Computed values

At the DFT-PBEsol level, a nanosheet of ordered Hf₀.₅Ti₀.₅S₃ (in-plane ε_xx = ε_yy = -1%) (remark: doubtful) shows an electron affinity of 5.3 eV.
At the HSE06@PBE level, a nanosheet of WSSe (remark: doubtful) shows an electron affinity of 3.0 eV.
At the LAK level, a nanosheet of MoS₂ (in-plane ε_xx = ε_yy = +1.5%) shows an electron affinity of 4.4 eV.
At the DFT (r2SCAN) level, a nanosheet of GeBi₂Te₄ (in-plane ε_xx = ε_yy = +2%) (remark: doubtful) shows an electron affinity of 4.5 eV.
At the HSEsol level, a nanosheet of HfO₂ shows an electron affinity of 2.6 eV.
According to hybrid DFT (HSE06), a nanosheet of GeSiCS (remark: doubtful) has an electron affinity of 2.9 eV.
At the hybrid DFT (HSE06) level, a sheet of Mo2S3Te (remark: doubtful) shows an electron affinity of 3.5 eV.
According to SCAN, a sheet of GeSc2Te4 (+2.4% uniaxial strain along a shortest lattice vector) has an electron affinity of 4.6 eV.